Calculations on HfZrSiGeO8 in I-4m2 (+3.6% biaxial strain in the (001) plane, other dimensions held) with r2SCAN meta-GGA yield a hole effective mass (harmonic mean over directions) of 2.563 m_0.